[DFT-HSE06] CsGaSe₂ (C2/c, No. 15): volume per atom = 36.0 Å³ per atom